cubic V3CuN (No. 221), on the lattice of Co3CuN by DFT-HSE06 => calculated band gap 0.00 eV
trigonal As2WTe3 (No. 164) by r2SCAN+rVV10 => D(E) averaged from about 0.4 eV below to about 0.4 eV above EF 0.486 states/eV per atom